{"compound": "Ba2Mg(BO3)2", "space_group": "R-3m, #166", "method": "r2SCAN+U, at the ground state's structure", "estimated EC − E_5d(Ce³⁺) [eV]": 1.54}
{"compound": "Zr3NbC4", "space_group": "R-3m, #166", "system": "B interstitial", "method": "DFT-r2SCAN", "change in total cell magnetisation on addition of one boron atom [Bohr magnetons]": 0.00}